Computed values

amorphous HfO2 surface with 6.7 OH groups per square nanometer, reaction O-Zr(C5H5)(NMe2)2* + H2O → O-Zr(C5H5)(NMe2)(OH)* + HNMe2 (co-reactant's ligand exchange; following O-H* + ZrCp(NMe2)3 → O-Zr(C5H5)(NMe2)2* + HNMe2; the grafted Zr is bonded to one O and one OH of the surface), cell area 1.19 nm² / transition-state theory on HSE06-D3(BJ)//r2SCAN+rVV10 (remark: r2SCAN+rVV10 missed its lab check on barriers; one patch of a glass that a learned potential made) / decadic logarithm of the unimolecular rate constant (s⁻¹) for reaction of the adsorbed complex at 300 °C 7.0 / decadic logarithm of the unimolecular rate constant (s⁻¹) for reaction of the adsorbed complex at 400 °C 7.7
LaCl3 (10-10) surface, reaction La* + 3 Cl* + CF3COOH(g) → La vacancy + LaCl2(CF3COO)(g) + HCl(g) at a top La atom (originally bonded to 8 Cl), 1.96 nm² supercell / HSE06-D3(BJ)//r2SCAN+rVV10 (remark: r2SCAN+rVV10 missed its lab check on which materials etch) / net reaction energy per atom removed 4.88 eV
[NbO(C2H4NO2)(C2H5NO2)(OH)2](aq), octahedral, singlet, ligand bound by 1 amine N and 2 carboxyl O, protonated at amine N; ligand, in any protonation state: glycinate / B3LYP-D4/C-PCM with 12 explicit outer waters / mean Nb–O_carboxyl distance 2.186 Å / d_av(Nb–N_amine) 2.332 Å / mean Nb–oxo bond distance 1.751 Å / average Nb–O(hydroxide) bond length 1.933 Å / number of H-bonds donated by the solute to the outer waters 5 / n_HB accepted from outer-shell waters 7
vacuum-separated HfO2 (101) slab containing 6 cation planes and constructed from the tetragonal structure (space group P42/nmc), indexed on a 3.6 × 3.6 × 5.2 Å cell, with 2 H2O taken up on each face, doped with 2 La for Hf and 1 O vacancy per 45 Å² cell, dopants in the second cation layer at the face with the lower vacuum level before doping / one-shot HSE06 on r2SCAN+rVV10 orbitals and geometries (remark: not checked against measurements; sensitive to the arrangement of H; the k-mesh can miss a band edge) / vacuum level minus VBM at the face whose vacuum level was higher before doping 7.71 eV / IP (face with the lower vacuum level prior to doping) 7.42 eV / electron affinity at the face with the higher pre-doping vacuum level 2.24 eV / electron affinity at the face with the lower vacuum level before doping 1.96 eV / calculated band gap (counting any surface states) 5.46 eV
adsorbate-free AlSb(110), neutral Ga atom on Al's site, 1.61 nm² supercell / ωB97M-V//r2SCAN+rVV10 (remark: r2SCAN+rVV10 missed its lab check) / ΔE_seg from layer 6 to the surface layer, negative when the atom prefers the surface layer -0.19 eV / E(layer 2) − E(layer 6) 0.03 eV / ΔE_seg(L6→L3), negative for favourable segregation -0.01 eV / segregation energy from layer 6 to layer 4, negative if favorable 0.00 eV
hexagonal La2O3 (P-3m1), Sn on La's site, net spin 1 μB at charge -2 and 0 μB at charge -3 / DD-r2SCAN (remark: one charge is never the lowest (negative U); the same atoms are lower as another defect; the host also self-traps holes; such values missed their lab check) / PL FWHM (0 K, hole capture, initial charge -3) 0.41 eV
cubic BN (F-43m) doped with C on 3.12% of the N sites (2.7×10²¹ cm⁻³), neutral impurities periodically arranged on sites of -43m symmetry, undoped crystal's r2SCAN cell dimensions, no spin-orbit interaction / LAK on r2SCAN geometries (remark: not checked against measurements; another form is close in energy, and other methods may prefer it) / doped-to-undoped band velocity ratio at the Fermi surface, corrected for supercell band folding 0.93 / spectral weight of the unfolded band at the Fermi surface 71 % / C contribution to the band at the Fermi level 14 % / wavefunction weight of the undoped band on the replaced atom at k_F 2.6 %
In-Ga-Zn oxide (amorphous, 1:3:6 metal atomic ratio), O atom (bonded to 1 Ga and 2 Zn; 3.37 Å from the defect) at interstitial H (charge -1; as a hydroxyl; nearest metals Ga at 2.5 Å, Zn at 2.5 Å, In at 3.0 Å, In at 3.0 Å and Ga at 3.0 Å) / LAK on r2SCAN geometries (remark: such values missed their lab check; a learned potential made the glass; it may ionize in a larger cell; metals trap two of the electrons, and in HSE06 such forms are almost never as stable as charge +1) / nuclear quadrupole coupling constant C_Q of ¹⁷O 4.07 MHz
Zn solute at the bcc Mo Σ13 (431)[-111] STGB, on Mo sites, solute coverage 3.95 atoms/nm² / LAK + Landauer transport (remark: the same calculation in r2SCAN missed its lab check on pure metals' clean boundaries; may not be converged) / excess specific resistance relative to the clean boundary 0.147 fΩ m² / RA product 1.01 fΩ m² / average probability of electron reflection 53.4 % / area-normalised Landauer conductance, G/A 0.5293 ×10¹⁵ S/m²
amorphous gallium-zinc oxide (2:1 Ga:Zn), O atom (bonded to 2 Ga and 1 Zn; 3.89 Å from the defect) at an O vacancy (charge 0; the missing O was bonded to 2 Ga and 1 Zn; nearest metals Ga at 1.5 Å, Ga at 1.7 Å, Zn at 2.6 Å, Zn at 3.2 Å and Ga at 3.6 Å) / DFT (r2SCAN) (remark: not checked against measurements; a learned potential made the glass; with the core hole its sign may differ) / initial-state O 1s core-level shift (CLS) from the mean O binding energy in the defect-free film -0.19 eV / initial-state chemical shift of the O 1s XPS binding energy from the same atom's defect-free value -0.05 eV
amorphous phase of Y2Si2O7, reaction Si-O + HF → Si-F + H-O of one molecule with one Si-O bond, for one 1.61 Å Si–O bond chosen for a low-energy transition state, attacked Si bonded to 4 O, leaving O bonded to 1 Si and 2 Y at 88° and 141° to that bond / PBE0-D3(BJ) on r2SCAN+rVV10 geometries (remark: the same calculation in r2SCAN+rVV10 missed its lab check on reaction energies; a learned potential made the glass; other bonds change too; the search is unsure in glasses with a metal; the molecule splits at another bond first; the attacked bond doesn't fully break) / product-state energy with the free molecule plus empty glass as the zero of energy (negative = more stable) -0.33 eV
the reaction O2* → 2 O* on Ru(0001) precovered with 5.9 CO per nm², 1.02 nm² cell / harmonic transition-state theory on r2SCAN+rVV10//rev-vdW-DF2 (remark: the same calculation in rev-vdW-DF2 missed its lab check on clean surfaces' barriers; no saddle, as the path falls straight to the products) / base-10 logarithm of the per-site reverse rate constant in s⁻¹ at 300 °C and unit coverages -20.6
C (Fd-3m), N–Sn complex (N_C–Sn_C), charge 0, spin 1/2, about Cs symmetry, nucleus: C with 4 C at 1.54 to 1.55 Å, 2.52 Å from the atom with the most spin, mean of 2 alike / r2SCAN on HSE06 geometries (remark: in a test radical the isotropic part was over 25% off the all-electron value) / isotropic ¹³C hyperfine coupling constant 13.5 MHz / dipolar part of the ¹³C hyperfine interaction, (A∥ − A_iso)/2 1.28 MHz
zinc-blende GaAs, S–H complex (S_As–H_i), charge +1, spin 1/2, about C3v symmetry, nucleus: Ga with 4 As at 2.44 to 2.45 Å, 6.78 Å from the atom with the most spin, mean of 3 alike / DD-PBE0 on HSE06 geometries (remark: this charge is never the stable one) / Voronoi spin population of the atom 0.015 electrons
the aqueous cleavage of the Si-O bond of Si(OH)3-OB(OH)3⁻ (a cluster model of borosilicate glass) by H2PO4⁻, 3 further explicit waters, etchant at 1 mol/L, an alternative to the lowest path found, associative path / ωB97M-V/SMD//B3LYP-D4 (remark: this method missed its lab check; continuum solvation is poor at so high a charge) / overall free-energy barrier ΔG‡ (25 °C, largest climb from the reactants or any earlier minimum) 56.8 kJ/mol
HCO adsorbed on the (111) surface of Ir precovered with 2.5 Me-amd per nm², 1.61 nm² cell, Me-amd: N,N'-dimethylacetamidinate / rev-vdW-DF2 (remark: this method missed its lab check on clean surfaces; the clean surface's cell may differ in width) / adsorption energy relative to that on the clean surface (positive = destabilized) 0.01 eV